We ran r²SCAN+rVV10 on La<sub>3</sub>HgO in Imma and found that its ρ<sub>calc</sub> is 8.26 g/cm^3, its energy relative to competing phases is -7 meV/atom, its cohesive energy per atom is 4.78 eV per atom and its total DOS at the Fermi energy is 0.52 per eV per atom.